Simulation summary

At the RPA level, B2 AlRh (structure from r2SCAN relaxation) shows a cohesive energy of 5.54 eV per atom.